Simulation summary

compound; symmetry; system; functional; result
hexagonal YCuSb; P-6m2; -; r2SCAN; "mass density 6.92 g/cm³; decomposition energy ΔEd (compound minus competing phases) 84 meV/atom; cohesive energy of the solid 4.37 eV atom⁻¹; electronic DOS g(EF) 0.28 per eV per atom"
monoclinic NiHfTi12O28; C2/m; (110) facet, on: anion; r²SCAN+U; ΔE_H* (anion site) -2.44 eV